[r²SCAN] Sc8Si4CN [Cmmm]: mean distance from C to its 6 nearest neighbours = 2.210 Å
[LDA] Y6GeP2Se3 [P-1], neutral Se vacancy (site 1 of 2), 36-atom cell, from the pure elements (remark: doubtful: it includes the strain energy of another functional's geometry): defect formation energy = 4.68 eV
[HISS] Ga₁₁ZnTi₄ [P4mm, tetragonal], niobium-on-titanium substitution (site 3 of 4), doped with 12.5% niobium: density of states within about 0.4 eV of the Fermi level = 0.214 states/eV per atom
[r²SCAN] BiSc₆Sb₂Se₃ [C2/m, monoclinic]: volume = 23.1 Å³/atom
[r²SCAN] Al₇Ga₂W₂(010) surface [C2/m, monoclinic], film thickness 12.2 Å: mean distance to the nearest neighbour = 2.606 Å, distance between the film's outermost nuclei = 11.94 Å, shortest distance between two atoms = 2.575 Å
[r²SCAN] SnCa₂S₄(100) surface [Pbam, orthorhombic], film thickness 10.6 Å: ionization energy = 5.60 eV
[r2SCAN+rVV10] Al₆InYN₈ [Pm, monoclinic], mercury-on-aluminum substitution (site 2 of 6), 1/12 substitution: net spin moment of the cell = 1 μB, largest spin moment on one atom = 0.295 μB
[rMS-RPBEl] Bi₃Sn₄In₄Sb [P-43m, cubic]: energy of mixing from InSnBi and InSnSb in the F-43m structure = 0.406 meV/atom
[r²SCAN] Ta2AlO6 [P42/mnm], (001) surface, 4.5 Å film (remark: doubtful: a missing or small moment may come from starting with too little spin, or none): calculated band gap = 0.00 eV
[CHGNet 0.3.0 (machine-learned potential)] barium cobaltite [Cmcm, orthorhombic]: bulk modulus = 40 GPa
[r²SCAN] Sc4Pd2Al [R-3m], (0001) surface, 14.7 Å film: mean distance to the nearest neighbour = 2.786 Å, distance between the film's outermost nuclei = 13.12 Å, shortest distance between two atoms = 2.760 Å
[PBEsol] MnY₂Se₄ [Fd-3m, cubic], neutral interstitial selenium, 28-atom supercell: net spin moment of the cell = 20 μB, largest spin moment on one atom = 4.263 μB
[LDA] CdNaAs [F-43m, cubic]: shear modulus (Hill average) = 29.63 GPa, Young's modulus (Hill average) = 74.64 GPa, elastic constant C11 = 90.54 GPa, elastic constant C12 = 32.35 GPa, elastic constant C44 = 29.99 GPa, Poisson's ratio (Hill average) = 0.260
[WC] Zn₂Au₃Ti(110) surface [P4/mmm, tetragonal], film thickness 8.6 Å (remark: doubtful: it includes the strain energy of another functional's geometry): surface energy = 1.57 J/m2
[GAM] GaAuZr₆ [Pm-3, cubic], aluminum-on-gallium substitution, 1/4 substitution: density of states within about 0.4 eV of the Fermi level = 1.018 states/eV per atom
[HSE06] K₂FrH₃(11-20) surface [P-3m1, trigonal], film thickness 8.3 Å: ionization energy = 3.85 eV
[PBEsol] Si2GeSn [Ama2], C substituting for Ge, 1 in 8: substitution energy = 1.72 eV
[WC] H2NiSeO5 [C2/c], neutral O vacancy (next to 2 H), 36-atom cell, from the pure elements (remark: doubtful: it includes the strain energy of another functional's geometry): defect formation energy = 4.15 eV
[PBEsol] Al₆Cu₂CoRu [P3m1, trigonal]: bulk modulus = 133 GPa
[MACE-MPA-0 (machine-learned potential)] Al₂RhFe [P4/mmm, tetragonal] (remark: without LO-TO splitting): top optical phonon = 331 cm-1
[HISS] Zn₂AgPd(110) surface [Fm-3m, cubic], film thickness 4.3 Å: calculated band gap = 0.00 eV
[PBEsol] MoNbTaP₃(010) surface [Amm2, orthorhombic], film thickness 8.1 Å (remark: doubtful: the cells may differ in a second way, such as a distortion that only some of them made, so their differences needn't come from the stated change): work function = 4.34 eV
[r²SCAN] Ca4GeP [P4/mmm], Sc substituting for Ca, 1 in 16: density of states within about 0.4 eV of the Fermi level = 0.411 states/eV per atom
[HSE06] Zn₂SrAs₂(101) surface [I4/mmm, tetragonal], film thickness 11.5 Å: electron affinity = 3.54 eV